Computed values

At the LDA level, AsS3Sn (space group No. 12) (remark: doubtful) shows a hole effective mass m_h* harmonically averaged over directions of 0.533 m_0.